Simulation summary

Mg<sub>5</sub>La<sub>3</sub>Ca in P6<sub>3</sub>/mmc; r2SCAN; volume 30.7 Å³ per atom
Pd<sub>5</sub>CoSe<sub>4</sub> in I222; r2SCAN; energy of formation -0.25 eV per atom
CsGa3Te8Cl12 in P1; HSE06; computed band gap 1.46 eV
HgMn<sub>3</sub> in P-4m2; r2SCAN; shear modulus 43 GPa; Young's modulus 111 GPa
Al<sub>2</sub>Ba<sub>2</sub>Se<sub>5</sub> in Pbca; r2SCAN+rVV10; computed least direct gap 2.92 eV
SrCaO2 in R-3m, no spin; r2SCAN; volume 15.4 Å³ per atom
ScLaSr<sub>3</sub>N<sub>4</sub> in P-1; r2SCAN; density 4.77 g/cm³; energy above competing phases 22 meV/atom; cohesive energy 4.79 eV/atom
Ca7Cd25Al16As16S32 in R3m; r2SCAN+rVV10; shear modulus 21 GPa; Young's modulus 58 GPa